Formula, System, Theory, Remark, "Log10 of the reaction probability per collision from the gas (300 °C, if the layer doesn't block it)"
bond cleavage in CH3CH2I* yielding CH2CH2I* and H* on the (111) facet of Rh after preadsorption of 1.9 C5H4Et per nm², lateral cell area: 1.57 nm², harmonic transition-state theory on optB88-vdW//rev-vdW-DF2, "the same calculation in rev-vdW-DF2 missed its lab check on clean surfaces' barriers; the barrier may be too high, as the path starts above the reactants' lowest state; any barrier to entering the layer is left out; only an estimate, as no saddle converged; may be too fast, as any rise to the separated fragments isn't counted; a reactant or product has no intact minimum; further bonds break past the saddle", -2.3
CH3CH2OH* dissociation to CH2CH2OH* + H* on PF3/Ir(111) with 2.9 PF3 species/nm², lateral cell area: 1.03 nm², harmonic transition-state theory on r2SCAN+rVV10//rev-vdW-DF2, the same calculation in rev-vdW-DF2 missed its lab check on clean surfaces' barriers; any barrier to entering the layer is left out, -0.7
the reaction Al(N(CH3)2)3* → Al(N(CH3)2)2* + N(CH3)2* on Al/Sc-terminated Al3Sc(111) precovered with 2.0 acac per nm², "2.03 nm² cell, acac: acetylacetonate", harmonic transition-state theory on RPBE//rev-vdW-DF2, "may be too fast, as any rise to the separated fragments isn't counted", -17.1
decomposition of *(CH3)2NNH2 to *N(CH3)2 and *NH2 on CO-modified Mo(110) (CO coverage 10.7 nm⁻²), lateral cell area: 1.12 nm², harmonic transition-state theory on rev-vdW-DF2, "this method missed its lab check on clean surfaces' barriers; any barrier to entering the layer is left out; may be too fast, as any rise to the separated fragments isn't counted", -4.0
N2H4* dissociation to NH2NH* + H* on NH/Ru(10-15) with 8.9 NH species/nm², lateral cell area: 1.35 nm², harmonic transition-state theory on rev-vdW-DF2, this method missed its lab check on clean surfaces' barriers; any barrier to entering the layer is left out, -0.3
the reaction AlH3(N(CH3)3)* → AlH2(N(CH3)3)* + H* on Al-terminated Al3Ti(110) precovered with 15.0 F per nm², 1.4 nm² cell, harmonic transition-state theory on r2SCAN+rVV10//rev-vdW-DF2, "the same calculation in rev-vdW-DF2 missed its lab check on clean surfaces' barriers; the layer has a lower arrangement that the search missed; the barrier may be far too high, as the path may not begin at the reactant's lowest pose; the surface itself rearranges; counts from the reactant's rearranged layer; the top may be too high, as its layer is in a higher form than the reactant's; may include a further rebuilding of the surface; any barrier to entering the layer is left out; may be too fast, as any rise to the separated fragments isn't counted", -7.9
the reaction Ni(iPr-dad)2* → Ni(iPr-dad)* + iPr-dad* on Ni/Si-terminated NiSi(111) precovered with 3.9 Cl per nm², "1.54 nm² cell, iPr-dad: 1,4-diisopropyl-1,4-diazabutadiene", harmonic transition-state theory on r2SCAN+rVV10//rev-vdW-DF2, "the same calculation in rev-vdW-DF2 missed its lab check on clean surfaces' barriers; the search may have missed a lower arrangement of the layer; may be too fast, as any rise to the separated fragments isn't counted", -6.2
the reaction HCl* → Cl* + H* on Si-terminated NbSi2(10-12) precovered with 5.2 Cl per nm², 1.53 nm² cell, harmonic transition-state theory on r2SCAN+rVV10//rev-vdW-DF2, the same calculation in rev-vdW-DF2 missed its lab check on clean surfaces' barriers; any barrier to entering the layer is left out, -1.3
H loss from SiH3CH3* to give SiH2CH3* and H* on the Si-terminated (10-12) facet of TaSi2 already carrying 15.7 F adatoms per nm², lateral cell area: 1.53 nm², harmonic transition-state theory on rev-vdW-DF2, this method missed its lab check on clean surfaces' barriers; the layer has a lower arrangement that the search missed; the surface itself rearranges; counts from the reactant's rearranged layer; the search may have missed a lower arrangement of the layer; may include a further rebuilding of the surface; any barrier to entering the layer is left out, -5.9
reaction Ni(iPr-amd)2* → Ni(CH3CH(CH3)NC(CH3)NC(CH3)CH3)(iPr-amd)* + H* on Al/Ni-terminated NiAl(110) precovered with 8.5 H per nm², "1.64 nm² cell, iPr-amd: N,N'-diisopropylacetamidinate", harmonic transition-state theory on rev-vdW-DF2, "this method missed its lab check on clean surfaces' barriers; the barrier may be far too high, as the path may not begin at the reactant's lowest pose; the surface itself rearranges; any barrier to entering the layer is left out; may be too fast, as any rise to the separated fragments isn't counted", -0.7
H loss from SiHCl3* to give SiCl3* and H* on the Si-terminated (110) facet of Mo3Si already carrying 16.3 O adatoms per nm², lateral cell area: 1.35 nm², harmonic transition-state theory on rev-vdW-DF2, "this method missed its lab check on clean surfaces' barriers; the surface itself rearranges; counts from the reactant's rearranged layer; the top may be too high, as its layer is in a higher form than the reactant's; the search may have missed a lower arrangement of the layer; may include a further rebuilding of the surface; only an estimate, as no saddle converged; may be too fast, as any rise to the separated fragments isn't counted", -10.9
reaction AlH(CH3)2* → Al(CH3)2* + H* on Al-terminated γ-TiAl(110) precovered with 3.7 CH3CH(CH3)O per nm², lateral cell area: 1.37 nm², harmonic transition-state theory on rev-vdW-DF2, "this method missed its lab check on clean surfaces' barriers; the layer rearranges into a higher form than its reference, and a lower one may exist; the search may have missed a lower arrangement of the layer; the barrier may be far too high, as the top wasn't joined to the reactant; any barrier to entering the layer is left out; no saddle, as the path falls straight to the products; further bonds break past the saddle", 0.0
the reaction Al(CH3CH(CH2)CH3)3* → Al(CH3CH(CH2)CH3)2* + CH3CH(CH2)CH3* on Al-terminated θ-CuAl2(001) precovered with 1.6 acac per nm², "1.83 nm² cell, acac: acetylacetonate", harmonic transition-state theory on r2SCAN+rVV10//rev-vdW-DF2, "the same calculation in rev-vdW-DF2 missed its lab check on clean surfaces' barriers; any barrier to entering the layer is left out; only an estimate, as no saddle converged; may be too fast, as any rise to the separated fragments isn't counted", -2.0
dissociation of adsorbed SiH3N(CH3)2 into SiH2N(CH3)2* and H* on Si-terminated NiSi2(111) bearing 1.7 PF3 per nm², lateral cell area: 1.15 nm², harmonic transition-state theory on optB88-vdW//rev-vdW-DF2, "the same calculation in rev-vdW-DF2 missed its lab check on clean surfaces' barriers; the barrier may be too high, as the path starts above the reactants' lowest state; the saddle has no imaginary mode on a rigid slab; any barrier to entering the layer is left out; may be too fast, as any rise to the separated fragments isn't counted", -0.1
the reaction SiH2Cl2* → SiH2Cl* + Cl* on Si-terminated IrSi(011) (axes b < a < c) precovered with 5.1 F per nm², 1.57 nm² cell, harmonic transition-state theory on r2SCAN+rVV10//rev-vdW-DF2, "the same calculation in rev-vdW-DF2 missed its lab check on clean surfaces' barriers; any barrier to entering the layer is left out; only an estimate, as no saddle converged", -4.4
"dissociation of adsorbed WO2Cl2 into adsorbed WO2Cl and Cl on I-covered, Si-terminated tetragonal WSi2(112) (5.6 I nm⁻²)", lateral cell area: 1.24 nm², harmonic transition-state theory on optB88-vdW//rev-vdW-DF2, "the same calculation in rev-vdW-DF2 missed its lab check on clean surfaces' barriers; the saddle has no imaginary mode on a rigid slab; the surface itself rearranges; counts from the reactant's rearranged layer; the top may be too high, as its layer is in a higher form than the reactant's; may include a further rebuilding of the surface; may be too fast, as any rise to the separated fragments isn't counted", -0.9